compound  symmetry  system  theory  theoretical band gap [eV]
YSc2Al3N6  Cm  -  PBE  0.82
NaLiLa2Hf4O12  P1  on the lattice of NaLiLa2Ti4O12  PBEsol  3.53
LuScO$_3$  P3m1, no. 156  -  PBE0  6.04
TaNbO$_5$  Pmc2$_1$, no. 26  uniaxial ε_[100] = -4.5%, ε$_⊥$ = 0  r²SCAN  2.29